Simulation summary

With r2SCAN+SOC, we obtain for Sc2Cd (Cmcm) a volume of 22.8 Å³ per atom.
Calculations on ZrTeS4 (P2/m) with rev-vdW-DF2 yield a theoretical smallest direct gap of 1.035 eV.